Cs5GeP3 (space group Pnma)
functional: r2SCAN+rVV10
shear modulus μ: 8.3 GPa
elastic modulus (E): 21.8 GPa
transverse contraction ratio: 0.31
density ρ: 4.22 g/cm³
bulk modulus B: 18.4 GPa
universal anisotropic index: 0.26

TlInGeF6 (space group P3m1)
functional: DFT (r2SCAN)
minimum Ge–F interatomic distance: 1.81 angstrom
minimum In–F interatomic distance: 2.91 angstrom
minimum Tl–F interatomic distance: 2.94 angstrom

Ni7AlAs2 (space group I4/mmm)
functional: DFT (r2SCAN)
4p orbital population per As atom (occupied states): 3.9
centroid of the occupied As 4p PDOS (EF = 0): -5.22 eV

Tl2Pb7 (space group P-31m)
functional: DFT (r2SCAN)
imaginary part of the interband dielectric function at 3 eV: 13
imaginary part of the interband dielectric function at 5 eV: 1.9